Computed values

rhombohedral SnAl2CdO6 (space group R3, rhombohedral), neutral Al vacancy (site 1 of 2), 40-site supercell
functional: DD-r²SCANH
remark: doubtful
calculated widest band gap in the vicinity of the Fermi level: 2.533 eV
calculated HOMO-LUMO gap: 2.533 eV